DFT results

Task: estimate the r²SCAN result for ordered FePd2Se0.5S1.5 [Cm].
Answer: calculated E_gap 0.0 eV

Task: estimate the r²SCAN result for CuAl2PN4 [Pc].
Answer: mass per unit volume 4.24 g/cm³, signed distance to the hull of all other phases (positive above) 48 meV atom⁻¹ and energy of cohesion 5.16 eV atom⁻¹

Q: What does r²SCAN+U give for the (110) surface of ZnMo2O4 [Fd-3m]?
A: The IP is 4.3 eV.

Q: What does HSE06 give for Sb(SO4)F3 [P212121]?
A: The calculated E_gap is 5.0 eV.

Task: estimate the PBEsol+DMFT at 600 K with a fixed double counting result for CoNb8Si2Te8 [C2] (double counting: fixed, bands: pbesol, kelvin: 600).
Answer: percentage of magnetic-ion-derived states at the poorer edge of the DMFT gap E_g, reported as 0 if E_g is zero or set by a wide band 0.00 %

Task: estimate the r²SCAN result for the (100) surface of LiBC [I41md].
Answer: surface energy σ 1.1 J m-2

Q: What does r²SCAN+U give for CoWBO6 [C2]?
A: The formation enthalpy is -2.0 eV atom⁻¹.

Q: What does r²SCAN+rVV10 give for AlNbMoO7 [Cm]?
A: The volume per atom is 13 Å3/atom.

Task: estimate the r²SCAN result for NbRuIn2Sn3 [Cmce].
Answer: net magnetic moment μ 0.0 μB/atom

Q: What does r²SCAN+rVV10 give for Cu3BeTe4 [I-42m]?
A: The formation enthalpy is -0.1 eV atom⁻¹.

Q: What does r²SCAN give for the (10-12) chromium monoarsenide surface [P63/mmc]?
A: The surface energy σ is 1.2 J m-2.

Task: estimate the r²SCAN result for the (11-2) SrNdCrRuO6 surface [P21].
Answer: surface energy σ 1.5 J m-2

Task: estimate the r²SCAN+rVV10 result for AgHgBr3 [Cm].
Answer: net magnetic moment μ 0.0 μB/atom

Task: estimate the r²SCAN+rVV10 result for Ga2Te [P4/nmm].
Answer: formation enthalpy 0.0 eV atom⁻¹

Q: What does HSE06 with independent particles give for Ca9SiSb2N2 [P-3m1] (wavelength: 589)?
A: The HSE06 absorption coefficient at 589 nm is 28.25 per μm and the electronic contribution to the relative permittivity from HSE06 bands at the independent-particle level is 9.87.

Task: estimate the HSEsol result for In4C4PH12ClF12 [F-43m].
Answer: calculated E_gap 0.6 eV

Task: estimate the r²SCAN+rVV10 result for the (001) surface of KC12(PF6) [P-1].
Answer: surface energy σ 0.1 J m-2

When AgInS2 (chalcopyrite, I-42d) is measured, the bulk modulus is 54.1 GPa.
Q: What does r²SCAN give for silver indium disulfide [P63mc]?
A: The incompressibility is 71 GPa.

Task: estimate the r²SCAN+rVV10 result for Th14SbAs6O7N7 [P3].
Answer: volume per atom 20 Å3/atom

Q: What does r²SCAN+rVV10 give for Ti3AlP4 [P-6m2]?
A: The formation enthalpy is -1.1 eV atom⁻¹.

Task: estimate the evGW0 from r²SCAN result for TlCd5O(OH)6F5 [Pm].
Answer: smallest direct gap from eigenvalue self-consistent GW0 3.40 eV

Q: What does r²SCAN+rVV10 give for YBi2SbTe6 [Pm]?
A: The mass per unit volume is 6.72 g/cm³ and the energy of cohesion is 3.30 eV atom⁻¹.

Q: What does r²SCAN+U give for Mg3VO4 [P2/c]?
A: The formation enthalpy is -2.8 eV atom⁻¹.

Q: What does HSE06+D3 give for CoSnF7 [P-1]?
A: The maximum local magnetic moment is 3.17 Bohr magnetons, the magnetization is 0.00 T and the energy gain of the FM state over the most stable alternative spin configuration is -89 meV per magnetic atom.